DFT results

Within DFT (r2SCAN), Au3 Sc1 Y2 in No. 123 is found to have an unscreened intraband plasma energy of 5.18 eV, a smallest principal value of unscreened ħω_p of 4.47 eV, a lowest plasmon excitation energy of 12.17 eV, a LSPR quality factor −ε′/ε″ (λ = 633 nm) of 0.57, a solar-weighted absorptance of an optically thick sample of 39 % and a daylight transmittance of a 10 nm film of 55 %.
BaFeN3 in C2/m was studied in DFT (r2SCAN), where its rigidity modulus equals 14.3 GPa, its Young's modulus equals 38.8 GPa, its Poisson coefficient equals 0.36, its crystal density equals 4.15 g/cm³, its bulk modulus of elasticity equals 40.8 GPa and its universal elastic anisotropy (AU) equals 3.4.
Within DFT (r2SCAN), S1 Sn3 Zr5 in No. 193 is found to have a minimum Zr–S interatomic distance of 2.63 Å, a minimum Zr–Sn interatomic distance of 2.98 Å and a shortest Zr–Zr distance of 2.99 Å.
Within r2SCAN+rVV10, Na2Cu(CO3)2·3H2O in P21/c is found to have a net magnetization of 0.060 T.
Within DFT (r2SCAN), F7 Hf1 In3 in No. 8 is found to have a hole effective mass along c of 0.62 mₑ, a b-axis hole effective mass of 1.7 mₑ and a hole effective mass perpendicular to the bc plane of 15 mₑ.
Within DFT (r2SCAN), Al1 Au4 Li3 in No. 139 is found to have a minimum Li–Au interatomic distance of 2.68 Å and a minimum Au–Al interatomic distance of 2.69 Å.
Within DFT (r2SCAN), CaAu2Sn in Fm-3m is found to have a λ at the reflectance dip of 530 nm and a reflectance R(λ_dip) of 68 %.
Am1 O8 Rb3 V2 in No. 164 was studied in DFT (r2SCAN), where its unsigned on-site spin magnetic moment (Am, w/ SOC) equals 5.17 Bohr magnetons and its total spin moment (SOC included) equals 5.82 μB per formula unit.
Pt2 Ta1 in No. 139 was studied in DFT (r2SCAN), where its shortest Pt–Pt distance equals 2.73 Å and its minimum Ta–Pt interatomic distance equals 2.76 Å.
F8 K2 Pb3 in No. 12 was studied in DFT (r2SCAN), where its electron effective mass for density of states calculations equals 0.74 mₑ, its effective density of states in the conduction band at room temperature equals 1.6e+19 cm^-3, its energy offset of the second conduction band from the first equals 1.42 eV, its valence-band hole effective mass equals 7.0 mₑ, its hole DOS effective mass equals 11 mₑ and its effective density of states at the valence band edge at room temperature equals 8.8e+20 cm^-3.
Ge2 Np1 O8 Rb3 in No. 12 was studied in r2SCAN+U, where its minimum Ge–O interatomic distance equals 1.70 Å, its minimum Np–O interatomic distance equals 2.09 Å and its minimum Rb–O interatomic distance equals 2.73 Å.
Within hybrid DFT (HSE06), Ca1 H4 Mg1 Ni1 in No. 198 is found to have a computed smallest valence-to-conduction band separation at the same k-point of 2.99 eV and a computed E_gap with SO coupling of 2.85 eV.
(NH₃OH)₂SiF₆·2H₂O in No. 15 was studied in hybrid DFT (HSE06), where its computed bandgap energy equals 8.6 eV.
Ga4 La1 Rh2 Sr1 in No. 38 was studied in DFT (r2SCAN), where its ⟨V_Bader⟩(Sr) equals 18.5 Å3, its ⟨V_Bader⟩(La) equals 23.3 Å3, its ⟨V_Bader⟩(Rh) equals 22.0 Å3 and its ⟨V_Bader⟩(Ga) equals 19.6 Å3.
Mo1 S2 Se4 W2 in No. 156 was studied in r2SCAN+rVV10, where its in-plane (ab) hole effective mass equals 0.83 mₑ and its hole effective mass along c equals 1.1 mₑ.
Cl1 O3 Tc1 in No. 14 was studied in r2SCAN+rVV10, where its minimum Tc–O interatomic distance equals 1.68 Å and its minimum Tc–Cl interatomic distance equals 2.22 Å.
Au3Ga2Te4 in C2/c was studied in r2SCAN+rVV10, where its volume equals 29 Å³/atom.
C18H24FeN14O6 in R-3 was studied in r2SCAN + spin-orbit coupling, where its valence-band split-off energy equals 0.079 eV, its spin splitting of the valence band equals 0.00 meV, its VB spin-splitting coefficient α equals 0.00 eV Å, its spin splitting of the conduction band equals 0.00 meV and its spin-splitting strength α in the conduction band equals 0.00 eV Å.
Within r2SCAN+U, Cu3 Fe4 O24 P6 in No. 2 is found to have a ⟨V_Bader⟩(Cu) of 10.0 Å3, a ⟨V_Bader⟩(Fe) of 7.6 Å3, a ⟨V_Bader⟩(P) of 2.8 Å3 and a ⟨V_Bader⟩(O) of 13.6 Å3.
C3 Si2 Ti5 in No. 166 was studied in DFT (r2SCAN), where its σ_abs/V for a small spherical nanoparticle in water at λ = 400–700 nm equals 13 μm²/μm³ and its σ_abs/V for a small spherical nanoparticle in water at λ = 700–1350 nm equals 5.3 μm²/μm³.
YTi2Pd8 in C2/m was studied in DFT (r2SCAN), where its Y 4d PDOS at EF (states/eV/Y atom) equals 0.51, its Ti 3d PDOS at EF (states/eV/Ti atom) equals 1.17 and its Pd 4d PDOS at EF (states/eV/Pd atom) equals 0.21.
Within DFT (r2SCAN), Rh2 Ru1 Sc3 in No. 123 is found to have an unscreened plasma frequency of 5.05 eV, an rms Fermi velocity ⟨v_F²⟩^(1/2) of 6.36 ×10⁵ m/s, an electrical resistivity times electron MFP of 13.5 ×10⁻¹⁶ Ω m², a minimum unscreened plasma frequency of 4.98 eV, a largest intraband plasma frequency of 5.17 eV and a ρλ product along the best axis of 13.2 ×10⁻¹⁶ Ω m².
N1 Ti3 in No. 167 was studied in DFT (r2SCAN), where its DOS at EF equals 0.75 per eV per atom.
Co1 Mg2 Zn1 in No. 44 was studied in DFT (r2SCAN), where its Zn NQCC (absolute value) equals 7.14 MHz and its highest zero-field quadrupole resonance frequency of the Zn nuclei equals 1.98 MHz.
Ca5 In6 Mg1 in No. 71 was studied in DFT (r2SCAN), where its volume equals 27 Å³/atom.
Within DFT (r2SCAN), F1 Se2 Sr1 Y1 in No. 129 is found to have a mn* parallel to the (001) plane of 0.26 mₑ.
C16H13ClO2 in P21 was studied in hybrid DFT (HSE06), where its computed smallest valence-to-conduction band separation at the same k-point equals 3.16 eV and its computed E_gap with SO coupling equals 2.88 eV.
AgBeCl4 in I-4 was studied in r2SCAN+rVV10, where its minimum Be–Cl interatomic distance equals 2.03 Å and its minimum Ag–Cl interatomic distance equals 2.46 Å.
AgIn2 in Fm-3m was studied in DFT (r2SCAN), where its rigidity modulus equals 17.3 GPa, its Young's modulus equals 46.9 GPa, its Poisson coefficient equals 0.36, its crystal density equals 7.74 g/cm³, its bulk modulus of elasticity equals 55.1 GPa and its universal elastic anisotropy (AU) equals 0.33.
F3 Nb1 O1 in No. 63 was studied in r2SCAN+rVV10, where its mean Bader charge on niobium atoms equals 3.07 e, its mean Bader charge on oxygen atoms equals -1.07 e and its mean Bader charge on fluorine atoms equals -0.67 e.
Within DFT (r2SCAN), MgHf2P3 in P-3m1 is found to have an unscreened plasma frequency of 4.08 eV, an rms Fermi velocity ⟨v_F²⟩^(1/2) of 7.61 ×10⁵ m/s, an electrical resistivity times electron MFP of 22.8 ×10⁻¹⁶ Ω m², a minimum unscreened plasma frequency of 2.45 eV, a largest intraband plasma frequency of 4.69 eV and a ρλ product along the best axis of 17.3 ×10⁻¹⁶ Ω m².
Fe1 V2 W1 in No. 51 was studied in DFT (r2SCAN), where its (ρλ)_max (worst transport axis) equals 12.3 ×10⁻¹⁶ Ω m² and its current spin polarisation P equals -31 %.